First-principles data

VCrMnGe [F-43m] | PBEsol (remark: doubtful) | elastic constant C12: 181.4 GPa | elastic constant C44: 124.1 GPa | largest spin moment on one atom: 1.336 μB | magnetocrystalline anisotropy (positive for an easy axis): 0.000 meV/atom | magnetocrystalline anisotropy per volume (positive for an easy axis): 0.000 MJ/m³ | orbital moment of the most magnetic element: 0.012 μB
Sn4CuPd [P4/mmm] | PBEsol (remark: without LO-TO splitting) | highest zone-center phonon: 164 cm⁻¹